First-principles data

PET-OMat-S (machine-learned potential) gives the neutral gallium vacancy (site 2 of 2) in InGa6P7 [R3, #146] (supercell size: 28 atoms, reference: pure elements) an energy of formation of 4.28 eV.
DFT (r2SCAN) gives the neutral cadmium vacancy (site 1 of 2) in MgCd2ZnS4 [R3m, #160] (32-atom simulation cell) a mean outward NN displacement Δr around the defect of -0.129 angstrom and a maximum host-atom displacement Δr_max of 0.187 angstrom.
DFT (PBEsol) predicts that the neutral molybdenum vacancy in Mo2Si3C5 [Cm, #8] (supercell size: 30 atoms, reference: pure elements) has an energy of formation of 2.47 eV.
HSEsol gives the (11-20) facet of Sr2NiGe [R3m, #160] (4.2 Å thick film) a near-Fermi-level density of states (DOS, window half-width ≈ 0.2 eV) of 0.834 states/eV per atom.
LDA+U gives the (100) facet of CoI2O6 [P2_1, #4] (10.8 Å thick film) a largest local spin magnetic moment μ_spin of 2.679 μ_B.
r2SCAN+rVV10 gives BaNiRuGe2 [I-4m2, #119] an E_form of -0.52 eV atom⁻¹.
HISS gives the (100) facet of Ga5NPAs3 [Imm2, #44] (7.6 Å thick film) an electron affinity χ of 4.23 eV.
DFT-LDA predicts that W3MoS6Te2 [P-6m2, #187] has a calculated highest occupied to lowest unoccupied eigenvalue gap of 0.058 eV.